DFT results

According to DFT (r2SCAN), CaZnSn(10-10) (P6<sub>3</sub>mc, no. 186) (top layer a half-occupied layer of Ca, then ZnSn) has a surface energy γ of 1.04 J m⁻².
At the r2SCAN+rVV10 level, the (100) surface of Mg2CdZn2Te5 (I-4m2) (ending in Mg2CdZn2Te5 over Mg2CdZn2Te5) shows a surface energy γ of 0.43 J m⁻².
At the DFT (r2SCAN) level, the (021) surface of TlFe2Se2 (Cmcm) (ending in half a plane of Fe over Se) shows a surface energy γ of 0.53 J m⁻².
At the DFT (r2SCAN) level, Pb<sub>5</sub>(PO<sub>4</sub>)<sub>3</sub>Cl(10-12) (P6<sub>3</sub>/m, no. 176) (top layer O (out of Pb<sub>2</sub>O), then a half-occupied layer of Pb<sub>2</sub>O<sub>2</sub>, O, a half-occupied layer of Pb<sub>2</sub>P<sub>2</sub>O<sub>2</sub>, a half-occupied layer of Pb<sub>2</sub>O<sub>2</sub>, 2 Pb (out of Pb<sub>2</sub>O) and O) shows a surface energy γ of 0.33 J m⁻².
At the DFT (r2SCAN) level, CuAu-ordered CuAlS<sub>2</sub>(001) (top layer a half-occupied layer of Cu, then S) shows a surface energy γ of 0.48 J m⁻².
At the DFT (r2SCAN) level, Mg<sub>2</sub>VN<sub>3</sub>(110) (C2/c, no. 15) (top layer Mg, then N and Mg) shows a surface energy γ of 1.63 J m⁻².
At the DFT (r2SCAN) level, KSm(SO<sub>4</sub>)<sub>2</sub>·H<sub>2</sub>O(100) (P2<sub>1</sub>/c, no. 14) (top layer O (out of OH), then O (out of SO), S (out of SO), O, H (out of OH) and O) shows a surface energy γ of 0.53 J m⁻².
According to DFT (r2SCAN), Ta<sub>2</sub>NbW<sub>3</sub>Mo<sub>6</sub>(100) (Immm, no. 71) (top layer Ta<sub>2</sub>NbW<sub>3</sub>Mo<sub>6</sub>, then Ta<sub>2</sub>NbW<sub>3</sub>Mo<sub>6</sub>) has a surface energy γ of 3.12 J m⁻².
According to DFT (r2SCAN), BaGa<sub>4</sub>O<sub>7</sub>(10-11) (P6<sub>3</sub>/m, no. 176) (top layer O, then O and Ga) has a surface energy γ of 1.22 J m⁻².
According to r2SCAN+rVV10, Y<sub>3</sub>C(001) (Immm, no. 71) (top layer Y, then YC) has a surface energy γ of 0.98 J m⁻².
At the r2SCAN+rVV10 level, Cr<sub>2</sub>TiTe<sub>6</sub>(40-1) (C2/m, no. 12) (top layer Te, then Te, Cr, Te and Ti) shows a surface energy γ of 0.41 J m⁻².
At the DFT (r2SCAN) level, Sr<sub>13</sub>Rh<sub>2</sub>(10-3) (P-1, no. 2) (top layer Sr, then Sr<sub>11</sub>Rh<sub>2</sub>) shows a surface energy γ of 0.40 J m⁻².